Task: estimate the LAK with a full core hole on r2SCAN geometries result for an O atom (neighbours Zn at 1.98 Å (which has 4 O), Zn at 2.08 Å (4 O), In at 2.14 Å (6 O), In at 2.16 Å (6 O)) in non-crystalline In–Ga–Zn oxide with [In]:[Ga]:[Zn] = 3:1:2 (defect-free quenched configuration #6, spectral broadening 1 eV, measured ZnO peak used as the energy calibration standard) (remark: such values missed their lab check; a learned potential made the glass).
Answer: onset energy of the oxygen K-edge NEXAFS spectrum at the 0.25 Mb level 532.01 eV, centroid energy of the O K-edge absorption spectrum between 528 and 548 eV 538.17 eV, E_peak (O K-edge XAS, peak 1 of 3) 533.9 eV, O K-edge absorption peak energy (2nd of 3 peaks) 535.4 eV and oxygen K-edge NEXAFS peak position (3rd peak out of 3) 538.9 eV